{"formula": "Ti-Nb compound TiNb7", "sg": "Im-3m", "xc": "DFT-r2SCAN", "shear modulus [GPa]": 27, "Young's modulus [GPa]": 77}
{"formula": "titanium copper silicide Ti2CuSi4", "sg": "Cmcm", "xc": "DFT-r2SCAN", "shear modulus [GPa]": 109, "Young's modulus [GPa]": 259}
{"formula": "Ti2W", "sg": "C2/m", "case": "(001) surface", "xc": "DFT-r2SCAN", "adsorption energy of whole H2O in r2SCAN [eV]": -1.00}
{"formula": "zirconium copper oxide Zr3CuO", "sg": "Cmcm", "case": "(130) slab", "xc": "RPBE", "adsorption energy of H by RPBE [eV]": -0.90}
{"formula": "2H-zinc(II) sulfide", "case": "(11-20) slab", "xc": "DFT-r2SCAN", "remark": "on (11−20), next to S and Zn", "barrier to splitting adsorbed H2 in r2SCAN [eV]": 1.18, "barrier to splitting gaseous H2 in r2SCAN [eV]": 1.126, "energy of H2's fragments side by side in r2SCAN [eV]": 0.91, "transition-state energy for splitting H2 in r2SCAN [eV]": 1.13}
{"formula": "Sc-Ni compound ScNi31", "sg": "I4/mmm", "xc": "DFT-r2SCAN", "magnetic moment [μB/atom]": 0.66}
{"formula": "lithium cadmium indium telluride LiCd2InTe4", "sg": "I-42m", "case": "(001) slab", "xc": "r2SCAN+rVV10", "surface energy [J/m2]": 0.46}
{"formula": "Ca3BN3", "sg": "P4/mmm", "xc": "DFT-r2SCAN", "binding energy of a hydrogen-like donor [meV]": 28.7, "orbital radius of a hydrogen-like donor [Å]": 15.8, "static permittivity that screens a point charge": 15.7}
{"formula": "KTP-type silver titanyl phosphate", "case": "(100) slab", "xc": "DFT-r2SCAN", "ionization potential [eV]": 7.57}
{"formula": "Ag2CuPS4", "sg": "I-4", "case": "interstitial Li", "xc": "r2SCAN, against HSE06's band edges", "defect's donor level, below the conduction-band bottom [eV]": 0.41, "defect's acceptor level, above the valence-band top [eV]": 1.93, "defect's deepest level, from the nearer band edge [eV]": 0.41}
{"formula": "Zn16Ti5Ge3O32", "sg": "C2/m", "case": "no spin", "xc": "r2SCANh", "formation energy [eV/atom]": -2.14}
{"formula": "CrB-type ZrPt", "case": "(010) slab", "xc": "DFT-r2SCAN", "surface energy [J/m2]": 1.73}
{"formula": "orthorhombic yttrium trifluoride", "case": "start: r²SCAN, carriers: electrons", "xc": "G0W0 from r2SCAN", "electron mass by G0W0, in the lightest direction [mₑ]": 0.75, "electron mass by G0W0, in the heaviest direction [mₑ]": 0.98, "assured density-of-states mass of the electrons by G0W0 [mₑ]": 0.78, "complexity factor of the electrons by G0W0": 0.9, "assured complexity factor of the electrons by G0W0": 0.9}
{"formula": "Fe-Pt compound Fe2Pt", "sg": "I41/amd", "case": "double counting: fixed, kelvin: 600", "xc": "r2SCAN+DMFT at 600 K with a fixed double counting", "magnetic ions' share of the states at the poorer edge of the gap by DMFT, taken as 0 if there is no gap or a wide band sets it [%]": 0.00}
{"formula": "Nd-Bi compound NdBi3", "sg": "I4/mmm", "xc": "r2SCAN+rVV10", "shear modulus [GPa]": 11, "Young's modulus [GPa]": 30}
{"formula": "Nb-Ni compound NbNi4", "sg": "I4/m", "xc": "DFT-r2SCAN", "shear modulus [GPa]": 77, "Young's modulus [GPa]": 209}
{"formula": "YAlGeO5", "sg": "Pbam", "xc": "DFT-r2SCAN", "electronic permittivity by r2SCAN": 3.65}
{"formula": "K2FeF5", "sg": "Pnma", "case": "(001) surface", "xc": "the study of adsorption in HSE06 (starting from r2SCAN's structures)", "adsorption energy of CO by HSE06 [eV]": -0.09}
{"formula": "thallium scandium telluride TlScTe2", "sg": "R-3m", "case": "(10-14) slab", "xc": "DFT-r2SCAN", "surface energy [J/m2]": 0.27}
{"formula": "MgGa2Te4", "sg": "I-4", "xc": "r2SCAN+rVV10", "formation energy [eV/atom]": -0.57}
{"formula": "neodymium cobalt arsenide NdCo2As2", "sg": "I4/mmm", "xc": "DFT-r2SCAN", "density [g/cm³]": 8.29, "energy above competing phases [meV/atom]": 65, "states at Fermi level [per eV per atom]": 0.38}
{"formula": "tantalum germanide Ta2Ge", "sg": "Pnma", "xc": "DFT-r2SCAN", "magnetic moment [μB/atom]": 0.00}
{"formula": "strontium copper oxide Sr5Cu2O8", "sg": "I4/mmm", "case": "(101) slab", "xc": "RPBE", "adsorption energy of H by RPBE [eV]": -1.55}
{"formula": "barium samarium indium selenide Ba2SmInSe5", "sg": "Cmc21", "case": "(010) slab", "xc": "r2SCAN+rVV10", "remark": "4f levels left out", "ionization potential [eV]": 5.48}
{"formula": "scandium vanadium nitride Sc3VN4", "sg": "Cmmm", "case": "(201) slab, slab: large", "xc": "learned potential, on a structure that it relaxed and DFT didn't", "adsorption energy of H by a learned potential, on a structure that it relaxed and DFT didn't [eV]": -0.13, "adsorption energy of N by a learned potential, on a structure that it relaxed and DFT didn't [eV]": 1.21, "adsorption energy of H less that of N by a learned potential, on a structure that it relaxed and DFT didn't [eV]": -1.346}
{"formula": "Rb8Na16TaSb7Se32", "sg": "I-42m", "case": "(101) slab", "xc": "DFT-r2SCAN", "remark": "may be polar", "surface energy [J/m2]": 0.36}
{"formula": "gallium bismuthide", "sg": "P4/nmm", "xc": "r2SCAN+rVV10", "shear modulus [GPa]": 10, "Young's modulus [GPa]": 27}
{"formula": "PZT 25/75", "sg": "I4mm", "xc": "DFT-r2SCAN", "density [g/cm³]": 7.77, "energy above competing phases [meV/atom]": 17, "cohesive energy [eV/atom]": 5.83}
{"formula": "Mg7In8MoF40", "sg": "P-1", "xc": "DFT-r2SCAN", "remark": "the magnetic order is undecided", "largest atomic moment [μB]": 1.66, "magnetisation [T]": 0.05, "size of the spin polarisation at Fermi level [%]": 7, "lead of parallel spins over the best other order [meV per magnetic atom]": 0.0}
{"formula": "indium tin sulfide In2Sn3S7", "sg": "P21/m", "xc": "DFT-HSE06", "calculated band gap [eV]": 1.02}
{"formula": "lithium vanadium fluoride LiV2F6", "sg": "P42/mnm", "xc": "DFT-r2SCAN", "formation energy [eV/atom]": -3.23}
{"formula": "ordered Hg0.75Zn0.25Se", "sg": "I-42m", "case": "(110) slab", "xc": "DFT-r2SCAN", "surface energy [J/m2]": 0.24}